Simulation summary

Within r²SCAN, interstitial beryllium (Be_i) in titanium monosulphide (TiS) [P6_3/mmc, no. 194] is found to have a binding energy of an extra beryllium atom to the host lattice of -1.57 eV, a volume change on inserting one Be atom of 5.0 Å³ and a change in total magnetic moment of the cell on adding one Be atom of 0.00 μ_B.
Within r²SCAN, interstitial Be in Hf3Zr2N4 [C2/m] is found to have a binding energy of an extra beryllium atom to the host lattice of -0.97 eV, a volume change on inserting one Be atom of 8.3 Å³ and a change in total magnetic moment of the cell on adding one Be atom of 0.00 μ_B.
Within r²SCAN, interstitial beryllium (Be_i) in ScNi4Ge2 [P4_2/mnm, no. 136] (remark: with the framework broken) is found to have a binding energy of an extra beryllium atom to the host lattice of -0.81 eV.
Within r²SCAN, interstitial beryllium (Be_i) in IrZn15 [P-6m2, no. 187] (remark: sensitive to the k-mesh, for that concentration alone) is found to have a binding energy of an extra beryllium atom to the host lattice of -1.57 eV.
Interstitial Be in SiO2 [C2/m] was studied in r²SCAN, where its binding energy of an extra beryllium atom to the host lattice equals -3.70 eV, its volume change on inserting one Be atom equals -7.9 Å³ and its change in total magnetic moment of the cell on adding one Be atom equals 0.00 μ_B.
Interstitial beryllium (Be_i) in Co28Al [I-43m, no. 217] was studied in r²SCAN, where its binding energy of an extra beryllium atom to the host lattice equals -1.32 eV, its volume change on inserting one Be atom equals 8.5 Å³ and its change in total magnetic moment of the cell on adding one Be atom equals -0.95 μ_B.
Interstitial beryllium (Be_i) in YHfN2 [R-3m, no. 166] was studied in r²SCAN, where its binding energy of an extra beryllium atom to the host lattice equals -4.43 eV, its volume change on inserting one Be atom equals 8.5 Å³ and its change in total magnetic moment of the cell on adding one Be atom equals 0.00 μ_B.
Interstitial beryllium (Be_i) in Sc3MoN4 [P2/c, no. 13] was studied in r²SCAN, where its binding energy of an extra beryllium atom to the host lattice equals -2.83 eV, its volume change on inserting one Be atom equals 8.4 Å³ and its change in total magnetic moment of the cell on adding one Be atom equals 1.99 μ_B.
Within r²SCAN, interstitial beryllium (Be_i) in GdScO2 [R-3m, no. 166] (remark: may include the filling of a band, with a doubt in its output) is found to have a binding energy of an extra beryllium atom to the host lattice of -1.56 eV.
Interstitial Be in InGa7Sb8 [F-43m] was studied in r2SCAN+rVV10, where its binding energy of an extra beryllium atom to the host lattice equals -2.78 eV, its volume change on inserting one Be atom equals 27.5 Å³ and its change in total magnetic moment of the cell on adding one Be atom equals 0.00 μ_B.
Within r²SCAN, interstitial beryllium (Be_i) in FeB-type titanium monosilicide [Pnma, no. 62] is found to have a binding energy of an extra beryllium atom to the host lattice of -1.99 eV, a volume change on inserting one Be atom of 7.8 Å³ and a change in total magnetic moment of the cell on adding one Be atom of 0.00 μ_B.
Interstitial beryllium (Be_i) in α-strontium metasilicate was studied in r²SCAN (remark: with the framework broken), where its binding energy of an extra beryllium atom to the host lattice equals -2.72 eV.